Computed values

Crystal; Space group; System; Theory; Remark; Result
Al–CH3CH(CH2)CH3 bond scission in surface-bound Al(CH3CH(CH2)CH3)3, yielding Al(CH3CH(CH2)CH3)2* and CH3CH(CH2)CH3*, on Al/Ni-terminated NiAl(110) with a coadsorbed CO layer of 7.3 per nm²; -; 1.64 nm² cell; RPBE//rev-vdW-DF2; "it may split as it lands; the barrier may be far too high, as the top wasn't joined to the reactant; no saddle, as the path falls straight to the products; the reactant is unbound in this method, so this means little"; energy of the highest point on the proposed path relative to the adsorbed reactant 1.53 eV
SiMe3(NHSiMe3) adsorbed on fluorinated bixbyite Y2O3(111), with 3.1 bridging F per nm²; -; coverage 0.52 per nm², intact; r2SCAN+rVV10; -; "closest bonding distance of adsorbate N to surface Y 2.99 Å; closest bonding distance of adsorbate C to surface Y 2.86 Å; closest bonding distance of adsorbate H to surface Y 2.45 Å; largest change in d(Si–N) from the free to the adsorbed molecule 0.048 Å; largest change in d(N–H) from the free to the adsorbed molecule 0.015 Å"
bulk ZnF2; P42/mnm; etch reaction ZnF2(s) + 2 iPrOH(g) → Zn(OiPr)2(g) + 2 HF(g); ωB97M-V//r2SCAN+rVV10; only r2SCAN+rVV10 has a lab check's verdict; ΔE_overall per atom removed 3.40 eV
Ta2N (ditantalum nitride); P-31m; dissolved Fe, rich limits set by the pure elements or spontaneous vacancies, ignoring other compounds; r2SCAN meta-GGA; not checked against measurements; "equilibrium activation energy for diffusion by the interstitial mechanism, relative to its most stable site (Ta-rich limit) 4.33 eV; equilibrium activation energy for diffusion by the interstitial mechanism, relative to its most stable site (N-rich limit) 5.87 eV"
Mo2C (dimolybdenum carbide); Pbcn; interstitial N (N_{i}), another low site, N next to 6 Mo and 2 C, 2.07 Å from the nearest ideal Mo site; PBEsol on rescaled r2SCAN geometries; "not checked against measurements; the lowest interstitial has a host atom off its site, which may take a high barrier to reach"; energy above the r2SCAN ground-state configuration (N coordinated by 6 Mo and 1 C, host C displaced from its lattice position, ZPE not included) 0.09 eV
otherwise H-covered Ge(001)-2×1; -; "band of the symmetric stretch of H bonded to B and Ge (mixed with the antisymmetric stretch of H bonded to B and Ge; one mode per cell) at the reacting site after the step B2H6(g) → BH3* + BH3(g) (at the two atoms of one dimer (bare Ge and bare Ge)), 2.6 nm² cell"; GGA-PBEsol; "not checked against measurements; the product may have lower forms; rough, from few k-points"; IR band intensity per simulation cell (sum over both field directions parallel to the surface) 110 km/mol
Ta4N3; I4/mmm; Pd migration by the interstitial mechanism, vacancy-ordered rock-salt structure; PBEsol on r2SCAN geometries; not checked against measurements; "in-plane migration barrier, (001) plane 4.36 eV; Em (3D), upper bound 4.82 eV; transition-state solution energy of Pd, highest saddle, vs. elemental bulk Pd 8.88 eV"
amorphous In-Ga-Zn-O (In:Ga:Zn = 1:3:6); -; "O atom (neighbours Ga at 1.96 Å (which has 4 O), Ga at 1.98 Å (4 O), Zn at 1.98 Å (4 O), Zn at 2.24 Å (4 O); 2.81 Å from the defect) at an O vacancy (charge +2; the missing O was bonded to 2 Ga and 2 Zn; nearest metals Zn at 2.1 Å, Ga at 2.5 Å, Zn at 2.5 Å, Ga at 3.3 Å and Ga at 3.3 Å), 1 eV broadening, energy scale calibrated to ZnO's measured peak"; LAK with a full core hole on r2SCAN geometries; "such values missed their lab check; a learned potential made the glass; includes a lasting rearrangement of the glass"; "oxygen K-edge photoabsorption onset (defined by σ reaching 0.25 Mb) 532.30 eV; centroid energy of the O K-edge absorption spectrum between 528 and 548 eV 538.45 eV; O K-edge XANES peak energy (peak 1 of 3) 534.0 eV; O K-edge NEXAFS peak energy (2nd peak out of 3) 537.5 eV; photon energy at the 3rd of 3 O K-edge absorption maxima 545.5 eV"
θ-alumina; C2/m; Si–Hf defect pair (Si_{Al}–Hf_{Al}), charge +1, spin 1/2, on the Al site with 4 O at a mean 1.77 Å and the Al site with 6 O at a mean 1.93 Å, about Cs symmetry, nucleus: Al with 6 O at 1.84 to 2.01 Å, 4.38 Å from the atom with the most spin; HSE06 hybrid DFT; "this charge is never the stable one; the isotropic part lacks core polarization"; "principal ²⁷Al hyperfine coupling of smallest magnitude 30.8 MHz; aluminum-27 A-tensor principal value ranked second by magnitude 31.1 MHz; largest-magnitude principal value of the ²⁷Al hyperfine tensor 35.3 MHz"
the aqueous conversion of [Ru(HO2)2(H2O)4]²⁺ (octahedral, triplet, ligand bound by 2 O, protonated at O ×2) to [Ru(HO2)2(H2O)4]²⁺ (octahedral, singlet, ligand bound by 2 O, protonated at O ×2); -; ligand, in any protonation state: peroxide; ωB97M-V/SMD//B3LYP-D4 with no outer waters; "not checked against measurements; a ligand is largely a radical, so the oxidation state is only formal"; Gibbs energy change under standard-state conditions at 25 °C -16.7 kJ/mol
surface dissociation step Ru(OH)* + * → RuO* + H* on Al/Ru-terminated RuAl(110); -; -; optB88-vdW//rev-vdW-DF2; this method puts whole depositions too far uphill; reaction energy at infinite separation of the adsorbed species 0.01 eV
CF2 adsorption on the bare tetragonal-phase SrTiO3(001) slab, TiO2 termination; -; coverage 0.83 per nm², intact; r2SCAN+rVV10; "the real surface's reconstruction is left out; at best metastable, as a reacted form is lower in r2SCAN+rVV10"; "closest bonding distance of adsorbate C to surface Ti 2.11 Å; closest bonding distance of adsorbate C to surface O 1.37 Å; largest change in d(C–F) from the free to the adsorbed molecule 0.073 Å"
H-passivated Si(100)-2×1 (one H on every dimer atom) after an uptake of 0.8 HF/nm²; -; recoil ejection of H from the surface, kick along the outward normal to the H atom, which has 1 H-Si bond to the surface and lies 0.01 Å below the highest atom, 1.18 nm² cell at 0 K; HSE06 on r2SCAN geometries; the same calculation in r2SCAN missed its lab check on differences between elements' cohesive energies; energy to remove a neutral H atom to infinity without relaxation 3.49 eV
4H-SiC with SiO2 films on its polar faces; -; "O atom (bonded to 2 Si at 1.59 to 1.64 Å with an angle of 168°; 2.8 Å from the defect's centre; 2.6 Å into the amorphous SiO2 from the interface at the Si face (0001) of 4H-SiC) at a Si dangling bond (backed by three C) with added SH (charge 0; 0.8 Å into the amorphous SiO2 from the interface at the Si face (0001) of 4H-SiC) in a stack"; PBEsol ΔSCF on HSE06 geometries; "atoms' shifts narrowly missed their lab check; one small model of the interface"; "O 1s core-electron binding energy shift (ΔCEBE), zeroed at the interior average of the amorphous SiO2 film without the defect -0.91 eV; oxygen 1s chemical shift excluding final-state screening, referred to the average photoemission line inside the amorphous SiO2 film without the defect -0.49 eV; final-state contribution to the O 1s core-level shift relative to the mean line inside defect-free amorphous SiO2 -0.42 eV"
amorphous In-Ga-Zn-O (In:Ga:Zn = 3:1:1); -; O atom (neighbours Ga at 1.93 Å (which has 5 O), Zn at 2.08 Å (5 O), In at 2.18 Å (6 O), In at 2.34 Å (6 O)), defect-free, quenched sample 7, 1 eV broadening, energy scale calibrated to ZnO's measured peak; r2SCAN with half a core hole; "such values missed their lab check; a learned potential made the glass"; "oxygen K-edge photoabsorption onset (defined by σ reaching 0.25 Mb) 531.56 eV; centroid energy of the O K-edge absorption spectrum between 528 and 548 eV 538.94 eV; O K-edge XANES peak energy (peak 1 of 5) 533.7 eV; O K-edge NEXAFS peak energy (2nd peak out of 5) 536.8 eV; photon energy at the 3rd of 5 O K-edge absorption maxima 539.1 eV; O K-edge XANES peak energy (peak 4 of 5) 541.3 eV"
A-type lanthanum oxide; -; O–Y defect pair (O_{i}–Y_{La}), charge 0, on the O site with 6 La at 2.73 Å; r2SCAN meta-GGA; such values missed their lab check, which had only other elements; "initial-state contribution to the La 3d XPS binding-energy shift from the pristine crystal, averaged over 2 atoms 3.1 Å from the defect centre -0.02 eV; initial-state La 3d BE shift vs. pristine bulk (one atom, 3.4 Å from defect center) 0.04 eV; initial-state La 3d BE shift vs. pristine bulk (one atom, 3.6 Å from defect center) -0.12 eV; initial-state La 3d BE shift vs. pristine bulk (one atom, 4.6 Å from defect center) -0.12 eV"